DFT results

- In3Ga3P4Sb2 (space group P1), neutral Sb interstitial (Sb_i), 36-atom cell, from the pure elements: DFT (r2SCAN) E_f 2.03 eV
- InGeI3 (space group Cmcm), (110) surface plane, 12.4 Å film: vdW-DF3-opt1 (remark: doubtful: the cells may differ in a second way, such as a distortion that only some of them made, so their differences needn't come from the stated change) calculated band-gap energy 1.78 eV
- Ba2Pd6GaAs (space group R-3m): DFT-PBEsol mean atomic volume 21.3 Å³ per atom
- MnGaSn (space group I4/mmm), (001) surface plane, 6.1 Å film: DFT (r2SCAN) net spin moment 1.18 Bohr magnetons per atom
- InGa4NAs4 (space group Cm), neutral Ga monovacancy (VGa) (site 3 of 4), 30-atom cell: DFT (r2SCAN) mean outward displacement of first-shell atoms from the defect site -0.229 Å, greatest distance moved by any host atom 0.248 Å
- TaWSSe3 (space group P-6m2), Nb substituting for Ta, 1 in 6: r²SCAN+rVV10 average DOS within approximately ±0.4 eV of the Fermi level 0.386 states/eV per atom
- beta-NaFeO2-type MgSiN2, Ir-for-Mg substitution (IrMg), 1 in 8: PBEsol+SOC total spin magnetic moment of the cell 0.988 Bohr magnetons, max. atomic spin moment ms 0.579 Bohr magnetons, maximum absolute m_orb over all atomic sites 0.405 Bohr magnetons
- Pt5Au (space group P4/mmm), (110) surface plane, 3.9 Å film: hybrid DFT (HSE06) (remark: doubtful: it includes the strain energy of another functional's geometry) γ_surf 1.89 J/m^2
- NbF4 (space group I4/mmm), freestanding sheet, 1 layer: HSE06+D3(BJ) calculated band-gap energy 0.00 eV
- CaTiGeO5 (space group C2/c), In-for-Ti substitution (InTi), 1 in 4: DFT (r2SCAN) a-axis length 6.689 Å, b 8.983 Å, cell length c 7.268 Å, mean dopant–neighbour distance over the 6 closest atoms 2.129 Å, relative variation of the volume per atom 2.963 %
- CrAlSe3 (space group Cmc21): r²SCAN+rVV10 net spin moment 0.60 Bohr magnetons per atom
- L12 TiAl3, (111) surface plane, 11.4 Å film: OFR2 average DOS within approximately ±0.2 eV of the Fermi level 0.365 states/eV per atom